Calculated properties

| Formula | Case | Method | Remark | Result |
|---|---|---|---|---|
| oxo-transfer reaction Pt(CH3)2 + N2O → PtO(CH3)2 + N2 in the gas phase | - | ωB97X-D3(BJ) | - | interatomic distance R(Pt-O) of the newly created bond in the first product 1.73 Å; Mayer bond order of the new Pt-O bond in the first product 1.66; Hirshfeld charge of Pt in the first product 0.48 e |
| gaseous PtOBr2 | name: dibromooxoplatinum | ωB97X-D3(BJ) | a ground state's spin is unsure | platinum–oxygen distance 1.719 Å; distance from the platinum centre to a ligand bromine atom 2.358 Å; ∠Br–Pt–Br 146 °; Br-Pt-O bond angle 107 ° |
| transition state of the gas-phase protolysis Pt(acac)2 + N2H4 → Pt(NH2NH)(acac) + Hacac | singlet path; Hacac: acetylacetone (enol), acac: acetylacetonate | ωB97X-D3(BJ) | - | distance between the Pt and O atoms of the bond being broken 2.02 Å; Pt-O Mayer bond order (breaking bond) 0.48; distance between the H and N atoms of the bond being broken 2.25 Å; H-N Mayer bond order (breaking bond) 0.04; Pt-N distance (forming bond) 1.98 Å; Mayer bond order (MBO) of the Pt–N bond being formed 0.96 |
| gaseous Pt(tfac)2 | tfac: trifluoroacetylacetonato | PBE0-D3(BJ) | - | Pt-O bond length (central atom to ligand) 1.974 Å; IAO atomic charge at the Pt center 0.86 e; atoms-in-molecules (AIM) charge of the central Pt atom 1.03 e |
| the transition state of the gas-phase silylation Pt(acac)2 + SiH4 → Pt(SiH3)(acac) + Hacac | singlet path, step 1 of 2; Hacac: acetylacetone (enol), acac: acetylacetonate | ωB97X-D3(BJ) | - | Pt–O separation for the bond that undergoes scission in the reaction 1.98 Å; Pt–O Mayer BO (bond cleaved in the reaction) 0.85; H–Si separation for the bond that undergoes scission in the reaction 1.55 Å; H–Si Mayer BO (bond cleaved in the reaction) 0.77; r_Pt–Si (bond formed during the reaction) 2.64 Å; Mayer bond order of the Pt–Si bond formed in the reaction 0.37 |
| transition state of the gas-phase ligand exchange Pt(acac)2 + SiH2Cl2 → Pt(acac)Cl + SiH2ClOC(CH3)(CHC(CH3)(O)) | singlet path, step 1 of 2; acac: acetylacetonate | ωB97X-D3(BJ) | - | Pt–O separation for the bond that undergoes scission in the reaction 2.00 Å; Pt–O Mayer BO (bond cleaved in the reaction) 0.65; Si–Cl separation for the bond that undergoes scission in the reaction 2.11 Å; Si–Cl Mayer BO (bond cleaved in the reaction) 0.96; r_Pt–Cl (bond formed during the reaction) 2.64 Å; Mayer bond order of the Pt–Cl bond formed in the reaction 0.31 |
| gaseous PtOCl2⁻ | doublet, anion of: dichlorooxoplatinum | ωB97X-D3(BJ) | - | platinum–oxygen distance 1.794 Å; distance from the platinum centre to a ligand chlorine atom 2.295 Å; ∠Cl–Pt–Cl 159 °; Cl-Pt-O bond angle 101 ° |
| gaseous Pt(OH)⁻ | singlet, anion of: hydroxoplatinum | ωB97X-D3(BJ) | - | platinum–oxygen distance 1.928 Å |
| the gas-phase protolysis Pt(CH3)2(cod) + HCOOH → Pt(HCOO)(CH3)(cod) + CH4 | cod: 1,5-cyclooctadiene | ωB97X-D3(BJ) | - | interatomic distance R(Pt-O) of the newly created bond in the first product 2.06 Å; Mayer bond order of the new Pt-O bond in the first product 0.59; Hirshfeld charge of Pt in the first product 0.46 e; H-C bond length in the second product (bond formed by the reaction) 1.10 Å; Mayer's bond order for the new hydrogen-carbon bond in the second-listed product 1.00 |
| the gas-phase oxygen transfer PtCl2(CO) + N2O → PtOCl2(CO) + N2 | - | ωB97X-D3(BJ) | - | interatomic distance R(Pt-O) of the newly created bond in the first product 1.81 Å; Mayer bond order of the new Pt-O bond in the first product 1.37; Hirshfeld charge of Pt in the first product 0.46 e |
| the gas-phase ligand exchange Pt(acac)2 + Si2H6 → PtH(acac) + CH3C(O)CHC(CH3)OSiH2SiH3 | acac: acetylacetonate | ωB97X-D3(BJ) | - | R_Pt–O (reacting bond in reactant 1) 1.99 Å; Mayer bond order of the first reactant's reacting platinum–oxygen bond 1.21; Hirshfeld charge q_Pt in reactant 1 0.34 e; reacting Si-H bond distance in reactant 2 1.49 Å; second-reactant Mayer bond order for the Si–H bond that undergoes reaction 0.95; q(Si) (Hirshfeld, reacting atom of reactant 2) 0.2 e |
| gas-phase silylation Pt(acac)2 + SiH4 → Pt(SiH3)(acac) + Hacac | Hacac: acetylacetone (enol), acac: acetylacetonate | ωB97X-D3(BJ) | - | R_Pt–O (reacting bond in reactant 1) 1.99 Å; Mayer bond order of the first reactant's reacting platinum–oxygen bond 1.21; Hirshfeld charge q_Pt in reactant 1 0.34 e; reacting H-Si bond distance in reactant 2 1.48 Å; second-reactant Mayer bond order for the H–Si bond that undergoes reaction 0.96 |